First-principles data

Ge2Sb2Se5 in P-3m1, trigonal was studied in rev-vdW-DF2, where its calculated density equals 5.750 g/cm^3, its average distance from each atom to its closest neighbor equals 2.814 Å, its lattice parameter along the a axis equals 4.027 Å, its unit cell dimension c equals 16.11 Å and its average nearest-neighbor distance at the 6-coordinate Sb site equals 2.912 Å.

Ru11Ni in Pmm2 was studied in PBE, where its calculated density equals 11.94 g/cm^3, its average distance from each atom to its closest neighbor equals 2.634 Å, its lattice parameter along the a axis equals 2.716 Å, its cell parameter along the b axis equals 12.79 Å, its unit cell dimension c equals 4.685 Å and its average nearest-neighbor distance at the 12-coordinate Ni site equals 2.665 Å.